Simulation summary

Crystal, Space group, Method, Remark, Result
Sc3S4, P63/m, r²SCAN, the magnetic order is undecided, maximum local moment m_max 0.06 μ_B; net magnetization 0.02 T; unsigned degree of spin polarisation at EF 49 %; magnetic energy difference ΔE = E_other − EFM (lowest-energy other order) 1 meV per magnetic atom
V4W3Al, #160, r²SCAN, -, maximum local moment m_max 0.93 μ_B; net magnetization 0.00 T; unsigned degree of spin polarisation at EF 1 %; magnetic energy difference ΔE = E_other − EFM (lowest-energy other order) -8 meV per magnetic atom
Y27GeN26, #225, HSE, the magnetic order is undecided, maximum local moment m_max 0.30 μ_B; net magnetization 0.01 T
BaZnVF7, #14, r2SCAN+rVV10, the magnetic order is undecided, maximum local moment m_max 1.48 μ_B; net magnetization 0.18 T; magnetic energy difference ΔE = E_other − EFM (lowest-energy other order) 0.0 meV per magnetic atom
Li3WO4, #13, r²SCAN, the magnetic order is undecided, maximum local moment m_max 0.34 μ_B; net magnetization 0.00 T; magnetic energy difference ΔE = E_other − EFM (lowest-energy other order) -5 meV per magnetic atom
PdCd8In15Ge8As32, #82, r2SCAN+rVV10, -, maximum local moment m_max 0.52 μ_B; net magnetization 0.00 T; unsigned degree of spin polarisation at EF 0.00 %; magnetic energy difference ΔE = E_other − EFM (lowest-energy other order) -42 meV per magnetic atom
Eu3InN, Pm-3m, r²SCAN, -, maximum local moment m_max 6.61 μ_B; net magnetization 1.91 T; unsigned degree of spin polarisation at EF 66 %; magnetic energy difference ΔE = E_other − EFM (lowest-energy other order) 10 meV per magnetic atom
Ba4Rh, Cmce, r²SCAN, the magnetic order is undecided, maximum local moment m_max 0.02 μ_B; net magnetization 0.02 T; unsigned degree of spin polarisation at EF 2 %
TiV3O9, #9, r2SCAN+U, the magnetic order is undecided, maximum local moment m_max 0.57 μ_B; net magnetization 0.06 T; magnetic energy difference ΔE = E_other − EFM (lowest-energy other order) 1 meV per magnetic atom
cubic SrVO3, Pm-3m, r²SCAN, -, maximum local moment m_max 0.82 μ_B; net magnetization 0.21 T; unsigned degree of spin polarisation at EF 99 %; magnetic energy difference ΔE = E_other − EFM (lowest-energy other order) 4 meV per magnetic atom
Lu24Cu23TiO72, #2, r2SCAN+U, the magnetic order is undecided, maximum local moment m_max 0.31 μ_B; net magnetization 0.01 T
MnNi15Zn4, #123, r²SCAN, -, maximum local moment m_max 3.46 μ_B; net magnetization 0.56 T; unsigned degree of spin polarisation at EF 50 %; magnetic energy difference ΔE = E_other − EFM (lowest-energy other order) 9 meV per magnetic atom
TaBe8Sn3Si4As16, #82, r²SCAN, the magnetic order is undecided, maximum local moment m_max 0.50 μ_B; net magnetization 0.02 T; magnetic energy difference ΔE = E_other − EFM (lowest-energy other order) -1 meV per magnetic atom
Ti2VO4, #12, r2SCAN+U, the magnetic order is undecided, maximum local moment m_max 2.09 μ_B; net magnetization 0.72 T; unsigned degree of spin polarisation at EF 100 %; magnetic energy difference ΔE = E_other − EFM (lowest-energy other order) 4 meV per magnetic atom
Zn7Hf8SbF48, P-1, r²SCAN, the magnetic order is undecided, maximum local moment m_max 0.18 μ_B; net magnetization 0.01 T
SrV4O10, #2, HSE, the magnetic order is undecided, maximum local moment m_max 0.69 μ_B; net magnetization 0.12 T; magnetic energy difference ΔE = E_other − EFM (lowest-energy other order) 0.0 meV per magnetic atom
Na5Gd4Si4O16F, #82, r²SCAN, the magnetic order is undecided, maximum local moment m_max 6.87 μ_B; net magnetization 0.00 T; magnetic energy difference ΔE = E_other − EFM (lowest-energy other order) -1 meV per magnetic atom
Sr7Cu8SnO16, C2, r2SCAN+U, the magnetic order is undecided, maximum local moment m_max 0.43 μ_B; net magnetization 0.02 T; unsigned degree of spin polarisation at EF 38 %
CaAgF5, #2, r²SCAN, -, maximum local moment m_max 0.97 μ_B; net magnetization 0.00 T; magnetic energy difference ΔE = E_other − EFM (lowest-energy other order) -9 meV per magnetic atom
Mg5Tc2, #194, r²SCAN, -, maximum local moment m_max 1.06 μ_B; net magnetization 0.00 T; unsigned degree of spin polarisation at EF 0.00 %; magnetic energy difference ΔE = E_other − EFM (lowest-energy other order) -30 meV per magnetic atom
ZrNbTe4, C2/m, r2SCAN+D4, the magnetic order is undecided, maximum local moment m_max 0.14 μ_B; net magnetization 0.01 T; unsigned degree of spin polarisation at EF 14 %; magnetic energy difference ΔE = E_other − EFM (lowest-energy other order) 0.0 meV per magnetic atom
CaIr2O6, #162, HSE, the magnetic order is undecided, maximum local moment m_max 0.81 μ_B; net magnetization 0.00 T; magnetic energy difference ΔE = E_other − EFM (lowest-energy other order) -11 meV per magnetic atom
Ni3Ir, #139, r²SCAN, -, maximum local moment m_max 0.86 μ_B; net magnetization 0.77 T; unsigned degree of spin polarisation at EF 50 %; magnetic energy difference ΔE = E_other − EFM (lowest-energy other order) 37 meV per magnetic atom
LiCeO2, P21/c, r²SCAN, the magnetic order is undecided, maximum local moment m_max 0.92 μ_B; net magnetization 0.23 T; magnetic energy difference ΔE = E_other − EFM (lowest-energy other order) 0.0 meV per magnetic atom